MnCrBO4 (space group No. 62) by DFT-HSE06 -> formation enthalpy -2.27 eV atom⁻¹
PdSi6 (space group No. 164) by DFT-r2SCAN -> formation enthalpy -0.11 eV atom⁻¹
Mg2MnWN4 (space group No. 139) by DFT-r2SCAN -> formation enthalpy -0.76 eV atom⁻¹
Fe3As4 (space group No. 12) by r²SCAN+rVV10 -> formation enthalpy -0.09 eV atom⁻¹
TaTcOsGe (space group No. 216) by r²SCAN+rVV10 -> formation enthalpy -0.33 eV atom⁻¹
Nb4Ge3 (space group No. 140) by DFT-r2SCAN -> formation enthalpy -0.28 eV atom⁻¹
In2HfGeTe6 (space group P-3) by r²SCAN+rVV10 -> formation enthalpy -0.50 eV atom⁻¹
MoSi2O7 (space group P21) by r²SCAN+rVV10 -> formation enthalpy -2.64 eV atom⁻¹
Ni5Pt7 (space group No. 123) by DFT-r2SCAN -> formation enthalpy -0.12 eV atom⁻¹
BaCoGaN2 (space group C2/c) by DFT-r2SCAN -> formation enthalpy -0.41 eV atom⁻¹
Mo5N4 (space group No. 14), treated as non-magnetic by DFT-r2SCAN -> formation enthalpy -0.47 eV atom⁻¹
Zr4TaWTc4C5 (space group No. 28) by DFT-PBEsol -> formation enthalpy -0.55 eV atom⁻¹